Relaxed structures from a DFT study of a vacancy of B in BN (F-43m)

They can include metastable forms and reference structures, such as a clean host or a free molecule. Learned potentials proposed many of the starting structures, and made any amorphous part.

A periodic cell (B107N108, charge -3), relaxed in HSE06:
215
Lattice="0 10.8294 0 -10.8294 0 0 0 0 10.8294" pbc="T T T"
B -7.237 0 0
B -3.592 0 0
B -9.059 1.771 0.036
B -5.415 1.802 0
B -7.219 3.61 0.008
B 0 3.592 0
B -9.028 5.415 0
B -5.415 5.415 0
B -1.802 5.415 0
B -3.61 7.22 0.008
B 0 7.237 0
B -5.415 9.028 0
B -1.77 9.059 0.035
N -6.315 0.904 0.904
N -2.707 0.897 0.897
N -8.097 2.732 0.909
N -4.513 2.708 0.902
N -0.897 2.707 0.897
N -9.925 4.514 0.904
N -6.311 4.518 0.904
N -2.708 4.512 0.902
N -8.121 6.317 0.902
N -4.518 6.311 0.904
N -0.904 6.315 0.904
N -9.932 8.122 0.897
N -6.317 8.121 0.902
N -2.732 8.097 0.909
N -8.122 9.932 0.897
N -4.514 9.925 0.904
N -9.844 0.985 0.985
N -0.985 9.844 0.985
B -9.059 0.036 1.771
B -5.415 0 1.801
B -10.793 1.771 1.771
B -7.223 1.809 1.808
B -3.595 1.792 1.792
B -9.021 3.606 1.808
B -5.412 3.608 1.803
B -1.792 3.595 1.792
B -7.221 5.418 1.803
B -3.608 5.412 1.803
B 0 5.415 1.801
B -9.037 7.234 1.792
B -5.417 7.222 1.803
B -1.808 7.223 1.808
B -7.234 9.037 1.792
B -3.606 9.021 1.808
B -0.036 9.059 1.77
B -1.77 10.794 1.77
N -8.097 0.909 2.733
N -4.512 0.902 2.708
N -0.897 0.897 2.707
N -9.92 2.733 2.733
N -6.309 2.713 2.713
N -2.704 2.704 2.704
N -8.116 4.52 2.713
N -4.511 4.511 2.708
N -0.902 4.512 2.708
N -9.927 6.317 2.708
N -6.318 6.318 2.708
N -2.713 6.309 2.713
N -8.126 8.125 2.704
N -4.52 8.116 2.713
N -0.909 8.097 2.732
N -9.932 9.932 2.707
N -6.317 9.927 2.708
N -2.733 9.92 2.732
B -7.219 0.009 3.61
B 0 0 3.592
B -9.021 1.809 3.606
B -5.412 1.804 3.608
B -1.792 1.792 3.595
B -10.821 3.61 3.61
B -7.219 3.611 3.611
B -3.604 3.604 3.604
B -9.026 5.418 3.608
B -5.415 5.415 3.608
B -1.804 5.412 3.608
B -7.225 7.225 3.604
B -3.611 7.219 3.61
B -0.008 7.22 3.61
B -9.037 9.037 3.595
B -5.417 9.026 3.608
B -1.808 9.021 3.606
B -3.61 10.821 3.61
N -9.925 0.904 4.514
N -6.311 0.904 4.518
N -2.708 0.902 4.512
N -8.116 2.713 4.52
N -4.511 2.708 4.511
N -0.902 2.708 4.512
N -9.926 4.518 4.518
N -6.315 4.514 4.514
N -2.709 4.511 4.511
N -8.121 6.318 4.511
N -4.514 6.315 4.514
N -0.904 6.311 4.518
N -9.927 8.121 4.512
N -6.318 8.121 4.511
N -2.713 8.116 4.52
N -8.121 9.927 4.512
N -4.518 9.925 4.518
N -0.904 9.925 4.514
B -9.028 0 5.414
B -5.415 0 5.414
B -1.802 0 5.414
B -7.222 1.804 5.418
B -3.608 1.804 5.412
B 0 1.802 5.414
B -9.026 3.608 5.418
B -5.415 3.609 5.415
B -1.804 3.608 5.412
B -7.221 5.415 5.415
B -3.609 5.415 5.414
B 0 5.415 5.414
B -9.026 7.222 5.411
B -5.415 7.221 5.414
B -1.804 7.222 5.417
B -7.221 9.026 5.411
B -3.608 9.026 5.417
B 0 9.028 5.414
N -8.121 0.902 6.317
N -4.518 0.904 6.311
N -0.905 0.904 6.315
N -9.928 2.708 6.317
N -6.318 2.708 6.318
N -2.713 2.713 6.309
N -8.121 4.511 6.318
N -4.514 4.514 6.315
N -0.904 4.518 6.311
N -9.925 6.311 6.311
N -6.315 6.315 6.315
N -2.709 6.318 6.318
N -8.116 8.116 6.309
N -4.511 8.121 6.318
N -0.902 8.121 6.317
N -9.925 9.925 6.315
N -6.311 9.925 6.311
N -2.708 9.927 6.317
B -3.61 0.009 7.219
B 0 0 7.237
B -9.037 1.792 7.234
B -5.418 1.804 7.221
B -1.809 1.809 7.223
B -7.225 3.604 7.225
B -3.611 3.611 7.218
B -0.009 3.61 7.219
B -9.026 5.412 7.221
B -5.415 5.415 7.221
B -1.804 5.418 7.221
B -10.821 7.219 7.219
B -7.219 7.219 7.218
B -3.604 7.225 7.225
B -9.021 9.021 7.223
B -5.412 9.026 7.221
B -1.792 9.037 7.234
B -7.219 10.821 7.219
N -9.932 0.897 8.122
N -6.317 0.902 8.121
N -2.733 0.909 8.097
N -8.126 2.704 8.126
N -4.52 2.713 8.116
N -0.909 2.732 8.097
N -9.928 4.512 8.121
N -6.318 4.511 8.121
N -2.713 4.52 8.116
N -8.116 6.309 8.116
N -4.511 6.318 8.121
N -0.902 6.317 8.121
N -9.92 8.097 8.097
N -6.31 8.116 8.116
N -2.704 8.125 8.125
N -8.097 9.92 8.097
N -4.512 9.927 8.121
N -0.897 9.932 8.122
B -5.415 0 9.027
B -7.234 1.792 9.037
B -3.606 1.809 9.021
B -9.037 3.595 9.037
B -5.418 3.608 9.026
B -1.809 3.606 9.02
B -7.221 5.412 9.026
B -3.608 5.418 9.025
B 0 5.415 9.027
B -9.021 7.223 9.02
B -5.412 7.222 9.025
B -1.792 7.234 9.037
B -7.223 9.021 9.021
B -3.595 9.037 9.037
B -1.771 0.036 9.058
B -0.036 1.77 9.059
B -10.793 9.059 9.058
B -9.059 10.793 9.059
N -0.985 0.985 9.844
N -9.844 9.844 9.844
N -8.123 0.897 9.932
N -4.514 0.904 9.925
N -9.932 2.707 9.932
N -6.317 2.708 9.927
N -2.733 2.733 9.92
N -8.121 4.512 9.927
N -4.518 4.518 9.925
N -0.905 4.514 9.925
N -9.925 6.315 9.925
N -6.311 6.311 9.925
N -2.708 6.317 9.927
N -8.097 8.097 9.92
N -4.512 8.121 9.927
N -0.897 8.122 9.932
N -6.315 9.925 9.925
N -2.707 9.932 9.932
B -1.771 1.771 10.793
B -3.61 3.61 10.821
B -7.219 7.22 10.821
B -9.058 9.059 10.793

A periodic cell (B107N108, net moment 3 μB), relaxed in HSE06:
215
Lattice="0 10.8294 0 -10.8294 0 0 0 0 10.8294" pbc="T T T"
B -7.222 0 0
B -3.608 0 0
B -5.415 1.805 0
B -1.802 1.802 0.006
B -3.612 3.613 0.001
B 0 3.607 0
B -9.024 5.415 0
B -5.415 5.415 0
B -1.805 5.415 0
B -7.217 7.217 0.001
B 0 7.222 0
B -9.027 9.027 0.006
B -5.415 9.025 0
N -6.318 0.902 0.902
N -2.707 0.902 0.902
N -8.114 2.715 0.904
N -4.513 2.708 0.903
N -0.902 2.706 0.902
N -9.927 4.512 0.902
N -6.316 4.514 0.903
N -2.708 4.513 0.903
N -8.122 6.317 0.903
N -4.514 6.316 0.903
N -0.903 6.317 0.902
N -9.927 8.123 0.902
N -6.317 8.122 0.903
N -2.715 8.114 0.904
N -8.123 9.927 0.902
N -4.512 9.927 0.902
N -9.848 0.982 0.982
N -0.984 9.846 0.983
B -5.415 0 1.805
B -1.803 0.007 1.803
B -7.217 1.807 1.806
B -3.609 1.805 1.805
B -0.006 1.802 1.802
B -9.023 3.612 1.806
B -5.414 3.61 1.805
B -1.805 3.609 1.804
B -7.219 5.415 1.805
B -3.61 5.414 1.805
B 0 5.415 1.805
B -9.024 7.22 1.805
B -5.415 7.219 1.805
B -1.806 7.217 1.806
B -10.823 9.026 1.803
B -7.22 9.025 1.804
B -3.613 9.023 1.806
B -9.027 10.824 1.802
N -8.114 0.905 2.715
N -4.513 0.903 2.708
N -0.902 0.902 2.707
N -9.925 2.715 2.715
N -6.316 2.709 2.708
N -2.707 2.707 2.707
N -8.121 4.514 2.708
N -4.512 4.512 2.708
N -0.903 4.513 2.708
N -9.927 6.317 2.708
N -6.317 6.317 2.708
N -2.709 6.316 2.708
N -8.122 8.122 2.707
N -4.514 8.121 2.708
N -0.904 8.114 2.715
N -9.927 9.927 2.707
N -6.317 9.926 2.708
N -2.715 9.925 2.715
B -3.613 0.001 3.612
B 0 0 3.608
B -9.023 1.807 3.612
B -5.414 1.805 3.61
B -1.805 1.805 3.609
B -7.219 3.611 3.61
B -3.61 3.61 3.61
B -0.001 3.613 3.612
B -9.024 5.415 3.61
B -5.415 5.415 3.61
B -1.805 5.414 3.61
B -7.219 7.22 3.61
B -3.61 7.219 3.61
B 0.001 7.217 3.613
B -9.024 9.025 3.609
B -5.415 9.024 3.61
B -1.806 9.023 3.612
B -7.217 10.828 3.612
N -9.927 0.902 4.512
N -6.316 0.903 4.513
N -2.708 0.903 4.513
N -8.121 2.709 4.514
N -4.512 2.708 4.512
N -0.903 2.708 4.513
N -9.926 4.513 4.513
N -6.317 4.512 4.512
N -2.708 4.512 4.512
N -8.122 6.317 4.512
N -4.513 6.317 4.512
N -0.903 6.316 4.513
N -9.927 8.122 4.513
N -6.317 8.122 4.512
N -2.709 8.121 4.514
N -8.122 9.926 4.513
N -4.514 9.927 4.513
N -0.903 9.927 4.512
B -9.024 0 5.415
B -5.415 0 5.414
B -1.805 0 5.415
B -7.219 1.805 5.415
B -3.61 1.806 5.414
B 0 1.805 5.415
B -9.024 3.61 5.415
B -5.415 3.61 5.414
B -1.805 3.61 5.414
B -7.219 5.415 5.414
B -3.61 5.415 5.414
B 0 5.415 5.414
B -9.024 7.219 5.414
B -5.415 7.219 5.414
B -1.805 7.219 5.415
B -7.219 9.024 5.414
B -3.61 9.024 5.415
B 0 9.025 5.415
N -8.122 0.903 6.317
N -4.514 0.903 6.316
N -0.903 0.902 6.317
N -9.927 2.708 6.317
N -6.317 2.708 6.317
N -2.709 2.709 6.315
N -8.122 4.512 6.317
N -4.513 4.512 6.317
N -0.903 4.514 6.316
N -9.926 6.316 6.316
N -6.317 6.317 6.317
N -2.708 6.317 6.317
N -8.121 8.121 6.315
N -4.512 8.122 6.317
N -0.903 8.122 6.317
N -9.927 9.927 6.317
N -6.316 9.927 6.316
N -2.708 9.926 6.317
B -7.217 0.001 7.217
B 0 0 7.222
B -9.025 1.805 7.22
B -5.415 1.805 7.219
B -1.806 1.807 7.217
B -7.22 3.61 7.219
B -3.61 3.611 7.219
B 0.001 3.613 7.217
B -9.024 5.414 7.219
B -5.415 5.415 7.219
B -1.805 5.415 7.219
B -7.219 7.219 7.219
B -3.61 7.22 7.219
B -0.001 7.217 7.217
B -9.023 9.023 7.217
B -5.414 9.024 7.219
B -1.805 9.025 7.22
B -3.612 10.828 7.217
N -9.927 0.902 8.123
N -6.317 0.903 8.122
N -2.715 0.905 8.114
N -8.122 2.707 8.122
N -4.514 2.709 8.121
N -0.905 2.715 8.114
N -9.927 4.513 8.122
N -6.317 4.512 8.122
N -2.709 4.514 8.121
N -8.121 6.315 8.121
N -4.512 6.317 8.121
N -0.903 6.317 8.122
N -9.925 8.114 8.114
N -6.316 8.121 8.121
N -2.708 8.122 8.122
N -8.114 9.925 8.114
N -4.513 9.926 8.121
N -0.902 9.927 8.123
B -9.027 0.005 9.027
B -5.415 0 9.024
B -10.824 1.803 9.027
B -7.22 1.805 9.025
B -3.612 1.807 9.023
B -9.025 3.609 9.025
B -5.415 3.61 9.024
B -1.806 3.612 9.023
B -7.219 5.414 9.024
B -3.61 5.415 9.024
B 0 5.415 9.024
B -9.023 7.217 9.023
B -5.414 7.219 9.024
B -1.805 7.22 9.024
B -7.217 9.023 9.023
B -3.609 9.025 9.024
B -0.006 9.027 9.027
B -1.802 10.824 9.027
N -0.982 0.982 9.847
N -9.848 9.847 9.847
N -8.123 0.902 9.927
N -4.512 0.902 9.927
N -9.927 2.706 9.927
N -6.317 2.708 9.926
N -2.715 2.715 9.925
N -8.122 4.513 9.926
N -4.514 4.513 9.926
N -0.903 4.512 9.927
N -9.927 6.317 9.927
N -6.316 6.316 9.926
N -2.708 6.317 9.926
N -8.114 8.114 9.924
N -4.513 8.121 9.926
N -0.902 8.123 9.927
N -6.318 9.927 9.927
N -2.707 9.927 9.927
B -9.027 1.802 10.824
B -7.217 3.613 10.828
B -3.613 7.217 10.828
B -1.804 9.026 10.822

A periodic cell (B107N108, charge +1), relaxed in HSE06:
215
Lattice="0 10.8294 0 -10.8294 0 0 0 0 10.8294" pbc="T T T"
B -7.224 0.005 0.005
B -3.608 0.002 0.001
B -0.002 0.002 0.001
B -9.026 1.805 0.001
B -5.413 1.805 0.001
B -1.805 1.805 0.001
B -7.215 3.604 0.006
B -3.608 3.608 0.001
B -0.001 3.608 0.001
B -9.028 5.412 0.008
B -5.41 5.411 0.005
B -1.805 5.413 0.002
B -7.219 7.22 0.004
B -3.602 7.215 0.007
B -0.007 7.224 0.007
B -9.029 9.028 0.005
B -5.411 9.027 0.008
B -1.804 9.026 0.002
N -9.927 0.903 0.902
N -6.317 0.903 0.903
N -2.707 0.903 0.902
N -8.122 2.706 0.903
N -4.512 2.707 0.902
N -0.903 2.707 0.902
N -9.928 4.511 0.904
N -6.316 4.511 0.903
N -2.707 4.511 0.903
N -8.122 6.317 0.902
N -4.511 6.316 0.904
N -0.904 6.316 0.904
N -9.928 8.123 0.904
N -6.317 8.122 0.902
N -2.706 8.123 0.904
N -8.123 9.928 0.903
N -4.511 9.928 0.904
N -0.903 9.928 0.903
B -9.026 0.002 1.804
B -5.413 0.002 1.805
B -1.805 0.001 1.805
B -7.22 1.805 1.805
B -3.609 1.805 1.805
B -0.001 1.805 1.805
B -9.026 3.608 1.805
B -5.413 3.608 1.804
B -1.805 3.609 1.805
B -7.219 5.413 1.805
B -3.607 5.413 1.804
B -0.002 5.413 1.805
B -9.026 7.22 1.805
B -5.413 7.22 1.805
B -1.805 7.22 1.805
B -7.219 9.026 1.805
B -3.607 9.026 1.805
B -0.002 9.026 1.804
N -8.122 0.903 2.706
N -4.512 0.903 2.707
N -0.903 0.903 2.707
N -9.927 2.707 2.707
N -6.316 2.706 2.707
N -2.707 2.707 2.707
N -8.123 4.511 2.706
N -4.511 4.511 2.706
N -0.903 4.511 2.707
N -9.928 6.316 2.706
N -6.317 6.317 2.707
N -2.706 6.316 2.706
N -8.122 8.122 2.707
N -4.511 8.123 2.706
N -0.904 8.123 2.706
N -9.928 9.928 2.706
N -6.316 9.928 2.706
N -2.707 9.928 2.707
B -7.215 0.006 3.604
B -3.608 0.002 3.608
B -0.001 0.002 3.608
B -9.026 1.805 3.608
B -5.413 1.804 3.608
B -1.805 1.805 3.609
B -7.224 3.605 3.604
B -3.608 3.608 3.608
B -0.002 3.608 3.608
B -9.029 5.411 3.605
B -5.411 5.413 3.602
B -1.804 5.413 3.607
B -7.219 7.22 3.606
B -3.602 7.224 3.602
B -0.007 7.215 3.602
B -9.028 9.027 3.602
B -5.41 9.029 3.605
B -1.805 9.026 3.607
N -9.928 0.903 4.511
N -6.317 0.903 4.512
N -2.707 0.903 4.512
N -8.123 2.707 4.512
N -4.511 2.706 4.511
N -0.902 2.707 4.512
N -9.928 4.511 4.511
N -6.312 4.506 4.504
N -2.706 4.511 4.511
N -8.123 6.317 4.511
N -4.501 6.313 4.501
N -0.904 6.316 4.511
N -9.938 8.126 4.501
N -6.316 8.122 4.511
N -2.706 8.123 4.511
N -8.126 9.934 4.504
N -4.511 9.928 4.511
N -0.904 9.928 4.511
B -9.027 0.006 5.412
B -5.411 0.003 5.411
B -1.805 0.002 5.413
B -7.219 1.805 5.414
B -3.608 1.804 5.413
B -0.001 1.805 5.413
B -9.028 3.607 5.411
B -5.412 3.604 5.412
B -1.804 3.608 5.413
B -7.236 5.409 5.405
B -3.602 5.413 5.411
B -0.005 5.411 5.41
B -9.039 7.204 5.4
B -5.401 7.235 5.401
B -1.805 7.22 5.413
B -7.203 9.031 5.404
B -3.605 9.029 5.41
B -0.008 9.027 5.411
N -6.21 6.22 6.209
N -8.23 8.22 6.208
N -8.122 0.901 6.317
N -4.512 0.903 6.316
N -0.903 0.903 6.316
N -9.927 2.707 6.316
N -6.317 2.709 6.317
N -2.707 2.706 6.316
N -8.122 4.516 6.318
N -4.504 4.506 6.312
N -0.903 4.511 6.316
N -9.928 6.317 6.316
N -2.707 6.317 6.317
N -4.511 8.122 6.316
N -0.902 8.122 6.317
N -9.935 9.933 6.312
N -6.318 9.923 6.317
N -2.706 9.928 6.316
B -7.219 0.001 7.219
B -3.604 0.006 7.215
B -0.005 0.005 7.224
B -9.025 1.805 7.219
B -5.414 1.805 7.219
B -1.805 1.805 7.22
B -7.219 3.609 7.219
B -3.604 3.605 7.224
B -0.006 3.604 7.215
B -9.036 5.407 7.203
B -5.405 5.409 7.236
B -1.805 5.413 7.219
B -3.606 7.22 7.219
B -0.004 7.22 7.219
B -9.035 9.031 7.236
B -5.404 9.031 7.203
B -1.805 9.026 7.219
N -9.927 0.902 8.123
N -6.317 0.901 8.122
N -2.707 0.903 8.122
N -8.122 2.709 8.122
N -4.512 2.707 8.123
N -0.903 2.706 8.122
N -9.935 4.505 8.126
N -6.318 4.516 8.122
N -2.707 4.511 8.123
N -4.511 6.317 8.123
N -0.903 6.317 8.122
N -9.928 8.122 8.123
N -2.707 8.122 8.122
N -8.122 9.923 8.122
N -4.504 9.934 8.126
N -0.903 9.928 8.123
N -8.231 6.218 8.231
N -6.208 8.22 8.23
B -9.028 0.003 9.028
B -5.412 0.006 9.026
B -1.805 0.002 9.026
B -7.219 1.805 9.025
B -3.608 1.805 9.026
B -0.001 1.805 9.026
B -9.027 3.604 9.027
B -5.411 3.607 9.028
B -1.805 3.608 9.026
B -7.203 5.407 9.036
B -3.605 5.411 9.029
B -0.008 5.412 9.027
B -9.039 7.235 9.039
B -5.401 7.204 9.038
B -1.805 7.22 9.026
B -7.237 9.031 9.034
B -3.602 9.027 9.028
B -0.005 9.028 9.029
N -8.123 0.902 9.927
N -4.511 0.903 9.928
N -0.903 0.903 9.927
N -9.928 2.706 9.928
N -6.317 2.707 9.927
N -2.707 2.707 9.927
N -8.126 4.505 9.935
N -4.511 4.511 9.928
N -0.904 4.511 9.928
N -9.938 6.313 9.938
N -6.316 6.317 9.928
N -2.706 6.316 9.928
N -8.123 8.122 9.928
N -4.501 8.126 9.938
N -0.904 8.123 9.928
N -9.928 9.928 9.928
N -6.312 9.933 9.935
N -2.706 9.928 9.928

A periodic cell (B107N108, charge +1, net moment 2 μB), relaxed in HSE06:
215
Lattice="0 10.8294 0 -10.8294 0 0 0 0 10.8294" pbc="T T T"
B -7.216 0 -0.001
B -1.812 1.812 0.014
B -3.615 3.615 0.003
B -9.023 5.414 -0.001
B -5.414 5.415 0
B -7.214 7.214 0.005
B 0 7.216 -0.001
B -9.018 9.018 0.021
B -5.414 9.023 -0.001
N -6.317 0.902 0.902
N -2.705 0.901 0.901
N -8.109 2.718 0.906
N -4.512 2.707 0.902
N -0.901 2.704 0.9
N -9.926 4.511 0.901
N -6.315 4.514 0.902
N -2.707 4.512 0.902
N -8.121 6.316 0.903
N -4.514 6.315 0.902
N -0.902 6.316 0.902
N -9.927 8.121 0.903
N -6.316 8.121 0.903
N -2.718 8.11 0.906
N -8.121 9.927 0.903
N -4.511 9.926 0.902
N -9.81 1.008 1.007
N -1.009 9.81 1.008
B -5.414 -0.001 1.805
B -1.814 0.015 1.813
B -7.21 1.808 1.807
B -3.612 1.808 1.807
B -0.015 1.812 1.812
B -9.02 3.617 1.806
B -5.413 3.611 1.805
B -1.808 3.612 1.807
B -7.217 5.415 1.806
B -3.611 5.413 1.805
B 0.001 5.414 1.805
B -9.02 7.215 1.809
B -5.415 7.217 1.806
B -1.808 7.21 1.807
B -10.816 9.011 1.817
B -7.215 9.021 1.809
B -3.617 9.02 1.807
B -9.011 10.816 1.817
N -8.109 0.906 2.718
N -4.512 0.902 2.707
N -0.901 0.901 2.704
N -9.921 2.714 2.714
N -6.314 2.709 2.708
N -2.707 2.707 2.707
N -8.12 4.514 2.708
N -4.512 4.512 2.707
N -0.903 4.512 2.707
N -9.926 6.315 2.708
N -6.317 6.317 2.708
N -2.709 6.314 2.708
N -8.121 8.121 2.708
N -4.514 8.12 2.708
N -0.906 8.109 2.717
N -9.927 9.927 2.706
N -6.315 9.926 2.708
N -2.715 9.921 2.714
B -10.828 -0.001 3.611
B -3.615 0.003 3.615
B -9.02 1.807 3.616
B -5.413 1.806 3.611
B -1.808 1.808 3.612
B -7.217 3.611 3.61
B -3.611 3.611 3.61
B -0.004 3.615 3.614
B -9.022 5.415 3.611
B -5.414 5.415 3.61
B -1.806 5.413 3.61
B -10.825 7.212 3.616
B -7.218 7.218 3.611
B -3.611 7.217 3.61
B -9.021 9.021 3.613
B -5.415 9.023 3.611
B -1.807 9.02 3.616
B -7.212 10.826 3.616
N -9.926 0.902 4.511
N -6.315 0.903 4.513
N -2.707 0.902 4.511
N -8.12 2.709 4.513
N -4.512 2.708 4.511
N -0.903 2.707 4.511
N -9.926 4.513 4.512
N -6.317 4.513 4.512
N -2.708 4.512 4.511
N -8.121 6.317 4.512
N -4.513 6.317 4.512
N -0.903 6.315 4.513
N -9.926 8.121 4.513
N -6.317 8.121 4.512
N -2.709 8.12 4.513
N -8.121 9.926 4.512
N -4.513 9.926 4.513
N -0.902 9.926 4.511
B -9.023 0 5.413
B -5.414 0 5.414
B -1.806 -0.001 5.413
B -7.217 1.807 5.414
B -3.611 1.806 5.412
B 0.001 1.806 5.413
B -9.022 3.612 5.414
B -5.414 3.611 5.414
B -1.806 3.611 5.413
B -7.219 5.415 5.414
B -3.611 5.415 5.414
B -0.001 5.415 5.414
B -9.023 7.218 5.414
B -5.415 7.219 5.414
B -1.807 7.217 5.414
B -7.218 9.023 5.414
B -3.612 9.023 5.414
B 0 9.023 5.413
N -8.121 0.903 6.316
N -4.514 0.903 6.314
N -0.902 0.902 6.316
N -9.926 2.708 6.315
N -6.317 2.708 6.316
N -2.709 2.709 6.314
N -8.121 4.513 6.316
N -4.513 4.513 6.316
N -0.903 4.514 6.314
N -9.926 6.317 6.316
N -6.317 6.317 6.317
N -2.708 6.317 6.316
N -8.121 8.121 6.316
N -4.513 8.121 6.316
N -0.903 8.121 6.316
N -9.927 9.927 6.317
N -6.317 9.927 6.316
N -2.708 9.926 6.315
B -7.214 0.006 7.213
B 0 0 7.215
B -9.02 1.81 7.214
B -5.415 1.807 7.216
B -1.808 1.808 7.21
B -10.825 3.616 7.211
B -7.218 3.612 7.217
B -3.611 3.611 7.216
B -9.023 5.415 7.217
B -5.415 5.415 7.218
B -1.807 5.415 7.216
B -7.219 7.219 7.218
B -3.612 7.218 7.217
B -0.006 7.214 7.214
B -9.023 9.023 7.213
B -5.415 9.023 7.217
B -1.81 9.021 7.214
B -3.616 10.826 7.211
N -9.927 0.904 8.121
N -6.316 0.903 8.12
N -2.718 0.906 8.109
N -8.121 2.708 8.12
N -4.514 2.709 8.119
N -0.906 2.718 8.109
N -9.926 4.513 8.12
N -6.317 4.513 8.121
N -2.709 4.514 8.119
N -8.121 6.317 8.121
N -4.513 6.317 8.121
N -0.903 6.316 8.121
N -9.923 8.116 8.116
N -6.317 8.121 8.121
N -2.709 8.121 8.12
N -8.116 9.923 8.115
N -4.513 9.926 8.12
N -0.904 9.927 8.121
B -9.017 0.021 9.016
B -5.414 0 9.022
B -10.816 1.817 9.01
B -7.215 1.81 9.019
B -3.617 1.807 9.019
B -9.021 3.614 9.02
B -5.415 3.612 9.022
B -1.807 3.617 9.02
B -7.218 5.415 9.022
B -3.611 5.415 9.022
B 0 5.414 9.022
B -9.023 7.214 9.022
B -5.415 7.218 9.022
B -1.809 7.215 9.019
B -7.213 9.023 9.022
B -3.614 9.021 9.02
B -0.022 9.018 9.017
B -1.817 10.816 9.01
N -1.008 1.008 9.81
N -9.831 9.832 9.831
N -8.121 0.904 9.926
N -4.511 0.902 9.926
N -9.927 2.706 9.926
N -6.315 2.708 9.925
N -2.715 2.714 9.92
N -8.121 4.513 9.925
N -4.513 4.513 9.925
N -0.902 4.511 9.926
N -9.927 6.318 9.926
N -6.317 6.317 9.926
N -2.708 6.315 9.925
N -8.116 8.116 9.922
N -4.513 8.121 9.925
N -0.904 8.121 9.926
N -6.318 9.927 9.926
N -2.706 9.927 9.926
B -3.612 -0.001 10.828
B -9.011 1.817 10.815
B -5.414 1.806 10.828
B -10.828 3.612 10.828
B -7.212 3.617 10.825
B -1.806 5.414 10.828
B -3.616 7.212 10.825
B -1.817 9.011 10.815
